DFT results

With DD-PBE0 on HSE06 geometries, we obtain for the Be–Ca complex (Be_Ga–Ca_Ga) in alpha-gallium nitride (charge -1, spin 1/2, about C1 symmetry, nucleus: Ga with 4 N at 1.94 to 1.96 Å, 3.25 Å from the atom with the most spin) a quadrupole coupling eQVzz/h of ⁶⁹Ga of -8.57 MHz and a net spin on the atom (in its Voronoi cell) of -0.002 electrons.